First-principles data

hybrid DFT (HSE06) gives Ti5VC3 in Cmmm a density of electronic states g(E) within roughly 0.4 eV on either side of the Fermi level of 0.423 states/eV per atom.
vdW-DF predicts that Hf2Ti4BiSb in P-1 has a density of electronic states g(E) within roughly 0.4 eV on either side of the Fermi level of 0.806 states/eV per atom.
vdW-DF-cx predicts that the point defect Au_Ir in ZrIr2Cu in P4/mmm (6.25% Au) has a density of electronic states g(E) within roughly 0.4 eV on either side of the Fermi level of 0.603 states/eV per atom.
DFT (r2SCAN) predicts that HfIr2Zn in Fm-3m (remark: doubtful) has a density of electronic states g(E) within roughly 0.4 eV on either side of the Fermi level of 0.150 states/eV per atom.
DFT (PBEsol) gives SrMg2Sn4 in P-1 a density of electronic states g(E) within roughly 0.4 eV on either side of the Fermi level of 0.406 states/eV per atom.
r2SCAN+rVV10 gives the point defect Pb_In (site 2 of 2) in Pt4Pd5In4 in P-1 (1 in 8) a density of electronic states g(E) within roughly 0.4 eV on either side of the Fermi level of 0.419 states/eV per atom.
HISS gives Bi substituting for Sn (site 1 of 2) in Ni15Sn4Sb in P4/mmm (25% Bi) (remark: doubtful: the average over energy may be far from the value at the Fermi level itself, and can even change the other way) a density of electronic states g(E) within roughly 0.4 eV on either side of the Fermi level of 0.303 states/eV per atom.
HSEsol predicts that 1T-hafnium ditelluride has a density of electronic states g(E) within roughly 0.4 eV on either side of the Fermi level of 0.138 states/eV per atom.